Simulation summary

compound	case	functional	remark	work function Φ [eV]
WNbS4	two-dimensional crystal, both in-plane lattice constants changed by +2.4%	GGA-PBE	-	6.0
IrAsI	two-dimensional crystal, both in-plane lattice constants changed by -1.5%	GGA-PBEsol	doubtful	4.3
MoTaSeTe3	two-dimensional crystal	rVV10	doubtful	5.0
Sn2VS6	two-dimensional crystal, both in-plane lattice constants changed by +1%	LDA	-	6.2
WNb3S4Se4	two-dimensional crystal	GGA-PBE	doubtful	5.5
SnSTe	two-dimensional crystal	rev-vdW-DF2	doubtful	5.8
Sn2NbSSe5	two-dimensional crystal	GGA-PBE	doubtful	5.3
MoNbS4	two-dimensional crystal, both in-plane lattice constants changed by +1%	MS2	-	6.2
C	two-dimensional crystal, uniaxial ΔL/L0 = -0.5% along the in-plane direction orthogonal to a shortest lattice vector	rSCAN	-	4.3
Mn2PBiS6	sheet	r²SCAN	doubtful	5.5
WTaS2Se2	two-dimensional crystal	GGA-PBE	doubtful	4.9
NbSSe	two-dimensional crystal, uniaxial ΔL/L0 = +1.5% along the in-plane direction orthogonal to a shortest lattice vector	LDA	doubtful	5.9